Computed values

| Formula | Space group | Functional | Remark | Result |
|---|---|---|---|---|
| Ga3AlN4 | P3m1 | LDA | - | directionally averaged hole effective mass (harmonic mean) 0.637 m_0 |
| C18H18Cl2N2O2 | P-1 | r2SCAN+rVV10 | doubtful | directionally averaged hole effective mass (harmonic mean) 3.063 m_0 |
| monoclinic ordered InSe₀.₅S₀.₅ | Cm | r2SCAN+D3(BJ) | - | directionally averaged hole effective mass (harmonic mean) 0.376 m_0; arithmetic mean of the Voigt and Reuss shear moduli 18.37 GPa; Hill-averaged Young's modulus 46.02 GPa; Poisson's ratio from the Hill-averaged bulk and shear moduli 0.252 |
| trigonal V₂TiBaO₈ | P3̄m1 | r²SCAN | doubtful | directionally averaged hole effective mass (harmonic mean) 2.160 m_0 |